First-principles data

crystal  symmetry  system  method  remark  result  expt.
Mg6W3O14N  Cm  middle pair  PBE0  -  calculated widest gap near the Fermi level 3.895 eV; calculated gap between filled and empty levels 3.895 eV  -
KMg2Cd2As3  R-3m  v_{K}×, 32 atoms/cell  HSE06 hybrid DFT  -  calculated widest gap near the Fermi level 0.896 eV; calculated gap between filled and empty levels 0.000 eV  -
In3Al3P5Sb  Cm  -  r²SCAN+D3(BJ)  -  calculated widest gap near the Fermi level 1.235 eV; calculated gap between filled and empty levels 1.235 eV  -
AlN  Fm-3m  Cr substituting for Al, 1 in 27  RS-DDH  -  calculated widest gap near the Fermi level 5.072 eV; calculated gap between filled and empty levels 5.072 eV; net spin moment of the cell 3 μB; largest spin moment on one atom 2.581 μB  undoped AlN (2H, P63mc): band gap = 6.2 eV (direct)
Mg2MnCl6  -  O_{Cl} (next to 1 Mg and 2 Mn) in a sheet, substitution level 1/18  r²SCAN+rVV10  -  calculated widest gap near the Fermi level 2.072 eV; calculated gap between filled and empty levels 0.511 eV  -
FrMnSb  P4/nmm  P_{Sb}, substitution level 1/8  HSE06 hybrid DFT  -  calculated widest gap near the Fermi level 1.248 eV; calculated gap between filled and empty levels 1.248 eV; net spin moment of the cell 0.000 μB; largest spin moment on one atom 4.600 μB  -
breyite (CaSiO3)  P-1  S substituting for O (site 1 of 9), 1 in 36  DD-RSH-CAM  -  calculated widest gap near the Fermi level 7.646 eV; calculated gap between filled and empty levels 7.646 eV  -
ZnCrAlS4  Imma  Al_{Zn}×, 28 atoms/cell  r2SCAN meta-GGA  doubtful: the moment doesn't fit the electron count, so bands are partly filled on this k-mesh  calculated widest gap near the Fermi level 1.549 eV; calculated gap between filled and empty levels 0.000 eV  -
Ba6Ni5O15  R32  Lu substituting for Ba (8-fold site), 1 in 6  r2SCAN meta-GGA  -  calculated widest gap near the Fermi level 0.696 eV; calculated gap between filled and empty levels 0.696 eV  -
high-pressure clinoenstatite (MgSiO3)  -  B_{Si}, substitution level 1/8  DFT (PBEsol)  -  calculated widest gap near the Fermi level 4.545 eV; calculated gap between filled and empty levels 0.188 eV  undoped MgSiO3 (enstatite, Pbca): band gap = 8.8 eV (300 K, normal-incidence specular reflectance)
MgBeSe2  Cm  As substituting for Se (next to 1 Be), 1 in 24  PBEsol0  doubtful  calculated widest gap near the Fermi level 1.964 eV  -
SnSi2N4  Pm  Sb_{Si} (site 3 of 4), substitution level 1/8  DFT (PBEsol)  -  calculated widest gap near the Fermi level 0.627 eV; calculated gap between filled and empty levels 0.000 eV  -